Simulation summary

wurtzite AlN in P63mc, Li on Al's site next to a vacancy of N, charge 0, spin 1/2, about Cs symmetry, nucleus: Al with 3 N at 1.84 to 1.85 Å, with the most spin, mean of 2 alike by PBEsol on HSE06 geometries → aluminum-27 nuclear quadrupole coupling eQV_zz/h 20.4 MHz, ∫(ρ↑ − ρ↓) dV over the atom's Voronoi cell 0.226 electrons
α-Al2O3, Na substitutional on Al, charge -1, spin 1/2, about C1 symmetry, nucleus: Al with 6 O at 1.78 to 2.03 Å, 1.96 Å from the atom with the most spin by PBEsol on HSE06 geometries (remark: the sign means little, as η is near 1) → aluminum-27 nuclear quadrupole coupling eQV_zz/h 4.17 MHz